MnPtGa (space group P6_3/mmc), -2.4% equibiaxial strain in (0001), other strain components zero
functional: DFT (PBE)
density of states within about 0.2 eV of the Fermi level: 0.493 states/eV per atom
spin polarisation near the Fermi level: -36.81 %
largest spin moment on one atom: 3.077 μB

MoVS2Se2 (space group P-6m2)
functional: PBE+D3(BJ)
formation energy: -0.83 eV per atom

Cu2GaAlO4 (space group P-3m1), (0001)-plane biaxial strain: -3%
functional: DFT (PBEsol)
electron effective mass: 0.54 electron masses

CdMg4O5 (space group I-4m2), (001)-plane biaxial strain: -2.4%
functional: SCAN
energy relative to the unstrained cell: 4.512 meV/atom
mean in-plane stress, positive in tension: -2.460 GPa

In2Ga2Al3P7 (space group I-4m2), ε_[001] = -3%, uniaxial
functional: r2SCAN meta-GGA
hole mass (harmonic mean over directions): 0.406 m_e

GaAlN2 (space group Cm)
functional: PET-MAD-S 1.6 (machine-learned potential)
formation energy: -1.16 eV per atom

YHf2Zr (space group Pmm2), ε_[001] = +2.4%, uniaxial
functional: PET-MAD-S 1.6 (machine-learned potential)
volume: 25.0 Å³ per atom

InGa2N2Sb (space group Imm2), (001)-plane biaxial strain: +1%
functional: DFT (PBEsol)
lattice constant a: 3.217 Å
lattice constant b: 12.29 Å
lattice constant c: 5.220 Å
density: 6.498 g/cm³
mean distance to the nearest neighbour: 2.163 Å
shortest distance from Ga to its first shell of neighbours: 1.915 Å

NbW (space group P2_1/m), pressure: 12 GPa
functional: LDA (VWN)
density of states within about 0.2 eV of the Fermi level: 0.597 states/eV per atom

GaAl3AsSb3 (space group Cm), (100)-plane biaxial strain: +1%
functional: PBE+D3(BJ)
hole mass (harmonic mean over directions): 0.125 m_e

alpha-LiAlO2 (space group R-3m), -1% biaxial strain in the (0001) plane
functional: HSE06@PBE
calculated smallest direct gap: 8.307 eV

Ba2TiSnO6 (space group P4/mmm), (001)-plane biaxial strain: +1.5%
functional: DFT (PBE)
calculated smallest direct gap: 1.774 eV